{"formula": "tin(II) oxide carbodiimide", "sg": "Pccn", "xc": "r²SCAN", "dominant Raman mode frequency [cm⁻¹]": 157, "percentage of the total Raman spectral area in the strongest line": 22, "Raman scattering efficiency S of the strongest mode [×10⁻⁹ per cm per sr]": 880, "total Raman scattering efficiency S [×10⁻⁹ per cm per sr]": 4000, "average electronic dielectric constant": 5.66}
{"formula": "CdBeS₂ (cadmium beryllium sulfide)", "sg": "Pmc2₁", "xc": "r²SCAN", "dominant Raman mode frequency [cm⁻¹]": 294, "percentage of the total Raman spectral area in the strongest line": 28, "Raman scattering efficiency S of the strongest mode [×10⁻⁹ per cm per sr]": 270, "total Raman scattering efficiency S [×10⁻⁹ per cm per sr]": 980, "average electronic dielectric constant": 5.31}
{"formula": "MgNa₄Se₆Si₂", "sg": "C2", "xc": "r²SCAN", "dominant Raman mode frequency [cm⁻¹]": 211, "percentage of the total Raman spectral area in the strongest line": 54, "Raman scattering efficiency S of the strongest mode [×10⁻⁹ per cm per sr]": 650, "total Raman scattering efficiency S [×10⁻⁹ per cm per sr]": 1200, "average electronic dielectric constant": 4.70}
{"formula": "Ca4GeSe5", "sg": "I4", "xc": "r2SCAN+rVV10 and r2SCAN", "dominant Raman mode frequency [cm⁻¹]": 169, "percentage of the total Raman spectral area in the strongest line": 72, "Raman scattering efficiency S of the strongest mode [×10⁻⁹ per cm per sr]": 7400, "total Raman scattering efficiency S [×10⁻⁹ per cm per sr]": 10000, "average electronic dielectric constant": 6.44}
{"formula": "SrMo2O5(SeO3)2", "sg": "P-1", "xc": "r2SCAN+rVV10 and r2SCAN", "dominant Raman mode frequency [cm⁻¹]": 969, "percentage of the total Raman spectral area in the strongest line": 19, "Raman scattering efficiency S of the strongest mode [×10⁻⁹ per cm per sr]": 510, "total Raman scattering efficiency S [×10⁻⁹ per cm per sr]": 2700, "average electronic dielectric constant": 3.84}
{"formula": "Ag₃FS", "sg": "R3", "xc": "r²SCAN", "dominant Raman mode frequency [cm⁻¹]": 58, "percentage of the total Raman spectral area in the strongest line": 22, "Raman scattering efficiency S of the strongest mode [×10⁻⁹ per cm per sr]": 1700, "total Raman scattering efficiency S [×10⁻⁹ per cm per sr]": 7900, "average electronic dielectric constant": 6.49}
{"formula": "PuIr₃B₂ (plutonium iridium boride)", "sg": "P6/mmm", "xc": "r²SCAN", "dominant Raman mode frequency [cm⁻¹]": 656}
{"formula": "GeP₄SiZn₂", "sg": "I4̄", "xc": "r²SCAN", "dominant Raman mode frequency [cm⁻¹]": 332, "percentage of the total Raman spectral area in the strongest line": 20, "Raman scattering efficiency S of the strongest mode [×10⁻⁹ per cm per sr]": 940, "total Raman scattering efficiency S [×10⁻⁹ per cm per sr]": 4800, "average electronic dielectric constant": 10.02}
{"formula": "BaO₁₀Sc₂Si₃", "sg": "P2₁/m", "xc": "r²SCAN", "dominant Raman mode frequency [cm⁻¹]": 358, "percentage of the total Raman spectral area in the strongest line": 8, "Raman scattering efficiency S of the strongest mode [×10⁻⁹ per cm per sr]": 16, "total Raman scattering efficiency S [×10⁻⁹ per cm per sr]": 190, "average electronic dielectric constant": 3.25}
{"formula": "BeCu₂GeS₄", "sg": "I4̄2m", "xc": "r²SCAN", "dominant Raman mode frequency [cm⁻¹]": 345, "percentage of the total Raman spectral area in the strongest line": 34, "Raman scattering efficiency S of the strongest mode [×10⁻⁹ per cm per sr]": 12000, "total Raman scattering efficiency S [×10⁻⁹ per cm per sr]": 36000, "average electronic dielectric constant": 7.87}
{"formula": "lisitsynite (BKO₆Si₂)", "xc": "r²SCAN", "dominant Raman mode frequency [cm⁻¹]": 393, "percentage of the total Raman spectral area in the strongest line": 36, "Raman scattering efficiency S of the strongest mode [×10⁻⁹ per cm per sr]": 26, "total Raman scattering efficiency S [×10⁻⁹ per cm per sr]": 71, "average electronic dielectric constant": 2.45}
{"formula": "Ba₄Zr₃O₁₀ (barium zirconium oxide)", "sg": "I4/mmm", "xc": "r²SCAN", "dominant Raman mode frequency [cm⁻¹]": 557, "percentage of the total Raman spectral area in the strongest line": 24, "Raman scattering efficiency S of the strongest mode [×10⁻⁹ per cm per sr]": 32, "total Raman scattering efficiency S [×10⁻⁹ per cm per sr]": 130, "average electronic dielectric constant": 4.32}
{"formula": "strontium dithionate", "sg": "R3", "xc": "r2SCAN+rVV10 and r2SCAN", "dominant Raman mode frequency [cm⁻¹]": 314, "percentage of the total Raman spectral area in the strongest line": 35, "Raman scattering efficiency S of the strongest mode [×10⁻⁹ per cm per sr]": 90, "total Raman scattering efficiency S [×10⁻⁹ per cm per sr]": 250, "average electronic dielectric constant": 2.17}
{"formula": "GaAlSb₂ (gallium aluminum antimonide)", "sg": "I4̄2d", "xc": "r2SCAN+rVV10 and r2SCAN", "dominant Raman mode frequency [cm⁻¹]": 315, "percentage of the total Raman spectral area in the strongest line": 34, "Raman scattering efficiency S of the strongest mode [×10⁻⁹ per cm per sr]": 2700, "total Raman scattering efficiency S [×10⁻⁹ per cm per sr]": 8000, "average electronic dielectric constant": 12.19}
{"formula": "CaLaAl₃O₇ (calcium lanthanum aluminum oxide)", "sg": "Cmm2", "xc": "r²SCAN", "dominant Raman mode frequency [cm⁻¹]": 604, "percentage of the total Raman spectral area in the strongest line": 21, "Raman scattering efficiency S of the strongest mode [×10⁻⁹ per cm per sr]": 25, "total Raman scattering efficiency S [×10⁻⁹ per cm per sr]": 120, "average electronic dielectric constant": 3.13}
{"formula": "BaNa₂O₆Si₂", "sg": "P2₁", "xc": "r²SCAN", "dominant Raman mode frequency [cm⁻¹]": 627, "percentage of the total Raman spectral area in the strongest line": 16, "Raman scattering efficiency S of the strongest mode [×10⁻⁹ per cm per sr]": 16, "total Raman scattering efficiency S [×10⁻⁹ per cm per sr]": 100, "average electronic dielectric constant": 2.61}
{"formula": "PZT 75/25", "sg": "P1", "xc": "r²SCAN", "dominant Raman mode frequency [cm⁻¹]": 71, "percentage of the total Raman spectral area in the strongest line": 6, "Raman scattering efficiency S of the strongest mode [×10⁻⁹ per cm per sr]": 160, "total Raman scattering efficiency S [×10⁻⁹ per cm per sr]": 2600, "average electronic dielectric constant": 5.78}
{"formula": "Ba₂LaO₆Sb", "sg": "R3̄", "xc": "r²SCAN", "dominant Raman mode frequency [cm⁻¹]": 527, "percentage of the total Raman spectral area in the strongest line": 32, "Raman scattering efficiency S of the strongest mode [×10⁻⁹ per cm per sr]": 100, "total Raman scattering efficiency S [×10⁻⁹ per cm per sr]": 330, "average electronic dielectric constant": 4.01}
{"formula": "hexagonal barium bromide", "xc": "r2SCAN+rVV10 and r2SCAN", "dominant Raman mode frequency [cm⁻¹]": 126, "percentage of the total Raman spectral area in the strongest line": 24, "Raman scattering efficiency S of the strongest mode [×10⁻⁹ per cm per sr]": 24, "total Raman scattering efficiency S [×10⁻⁹ per cm per sr]": 100, "average electronic dielectric constant": 3.51}
{"formula": "zinc hexafluorosilicate", "sg": "R3̄", "xc": "r²SCAN", "dominant Raman mode frequency [cm⁻¹]": 202, "percentage of the total Raman spectral area in the strongest line": 54, "Raman scattering efficiency S of the strongest mode [×10⁻⁹ per cm per sr]": 20, "total Raman scattering efficiency S [×10⁻⁹ per cm per sr]": 37, "average electronic dielectric constant": 2.09}
{"formula": "Ge-fresnoite (barium titanium germanate)", "sg": "P4bm", "xc": "r²SCAN", "dominant Raman mode frequency [cm⁻¹]": 225, "percentage of the total Raman spectral area in the strongest line": 20, "Raman scattering efficiency S of the strongest mode [×10⁻⁹ per cm per sr]": 83, "total Raman scattering efficiency S [×10⁻⁹ per cm per sr]": 420, "average electronic dielectric constant": 3.28}
{"formula": "CaLaAgF₆ (calcium lanthanum silver fluoride)", "sg": "P3", "xc": "r²SCAN", "dominant Raman mode frequency [cm⁻¹]": 268, "percentage of the total Raman spectral area in the strongest line": 24, "Raman scattering efficiency S of the strongest mode [×10⁻⁹ per cm per sr]": 15, "total Raman scattering efficiency S [×10⁻⁹ per cm per sr]": 61, "average electronic dielectric constant": 2.69}
{"formula": "Ag₄ZrSe₄ (silver zirconium selenide)", "sg": "I4̄2m", "xc": "r2SCAN+rVV10 and r2SCAN", "dominant Raman mode frequency [cm⁻¹]": 233, "percentage of the total Raman spectral area in the strongest line": 42, "Raman scattering efficiency S of the strongest mode [×10⁻⁹ per cm per sr]": 3200, "total Raman scattering efficiency S [×10⁻⁹ per cm per sr]": 7600, "average electronic dielectric constant": 6.95}
{"formula": "SrCaZnSbAs", "sg": "Cmc21", "xc": "r2SCAN+rVV10 and r2SCAN", "dominant Raman mode frequency [cm⁻¹]": 67, "percentage of the total Raman spectral area in the strongest line": 19, "Raman scattering efficiency S of the strongest mode [×10⁻⁹ per cm per sr]": 790, "total Raman scattering efficiency S [×10⁻⁹ per cm per sr]": 4100, "average electronic dielectric constant": 9.70}
{"formula": "MgZnO₂ (magnesium zinc oxide)", "sg": "I4̄2d", "xc": "r²SCAN", "dominant Raman mode frequency [cm⁻¹]": 441, "percentage of the total Raman spectral area in the strongest line": 42, "Raman scattering efficiency S of the strongest mode [×10⁻⁹ per cm per sr]": 11, "total Raman scattering efficiency S [×10⁻⁹ per cm per sr]": 27, "average electronic dielectric constant": 3.43}
{"formula": "NaCu₂NbS₄ (sodium copper niobium sulfide)", "sg": "Ama2", "xc": "r²SCAN", "dominant Raman mode frequency [cm⁻¹]": 401, "percentage of the total Raman spectral area in the strongest line": 17, "Raman scattering efficiency S of the strongest mode [×10⁻⁹ per cm per sr]": 540, "total Raman scattering efficiency S [×10⁻⁹ per cm per sr]": 3100, "average electronic dielectric constant": 4.80}
{"formula": "α-zirconium nitride iodide", "sg": "Pmmn", "xc": "r2SCAN+rVV10 and r2SCAN", "dominant Raman mode frequency [cm⁻¹]": 113, "percentage of the total Raman spectral area in the strongest line": 39, "Raman scattering efficiency S of the strongest mode [×10⁻⁹ per cm per sr]": 920, "total Raman scattering efficiency S [×10⁻⁹ per cm per sr]": 2300, "average electronic dielectric constant": 5.96}
{"formula": "BaTb₂PdO₅ (barium terbium palladium oxide)", "sg": "P4/mbm", "xc": "r²SCAN", "dominant Raman mode frequency [cm⁻¹]": 700, "percentage of the total Raman spectral area in the strongest line": 41, "Raman scattering efficiency S of the strongest mode [×10⁻⁹ per cm per sr]": 290, "total Raman scattering efficiency S [×10⁻⁹ per cm per sr]": 700, "average electronic dielectric constant": 5.12}
{"formula": "Ba₂InO₆Sb", "sg": "Fm3̄m", "xc": "r²SCAN", "dominant Raman mode frequency [cm⁻¹]": 750, "percentage of the total Raman spectral area in the strongest line": 77, "Raman scattering efficiency S of the strongest mode [×10⁻⁹ per cm per sr]": 160, "total Raman scattering efficiency S [×10⁻⁹ per cm per sr]": 200, "average electronic dielectric constant": 4.27}
{"formula": "HfZrO4", "sg": "P-1", "xc": "r²SCAN", "dominant Raman mode frequency [cm⁻¹]": 480, "percentage of the total Raman spectral area in the strongest line": 18, "Raman scattering efficiency S of the strongest mode [×10⁻⁹ per cm per sr]": 120, "total Raman scattering efficiency S [×10⁻⁹ per cm per sr]": 670, "average electronic dielectric constant": 4.70}
{"formula": "Ba₂LaNbO₆ (barium lanthanum niobium oxide)", "sg": "C2/m", "xc": "r²SCAN", "dominant Raman mode frequency [cm⁻¹]": 106, "percentage of the total Raman spectral area in the strongest line": 20, "Raman scattering efficiency S of the strongest mode [×10⁻⁹ per cm per sr]": 120, "total Raman scattering efficiency S [×10⁻⁹ per cm per sr]": 610, "average electronic dielectric constant": 4.49}
{"formula": "Ag₂GeS₃SeSr", "sg": "P1", "xc": "r²SCAN", "dominant Raman mode frequency [cm⁻¹]": 361, "percentage of the total Raman spectral area in the strongest line": 26, "Raman scattering efficiency S of the strongest mode [×10⁻⁹ per cm per sr]": 1800, "total Raman scattering efficiency S [×10⁻⁹ per cm per sr]": 7000, "average electronic dielectric constant": 6.34}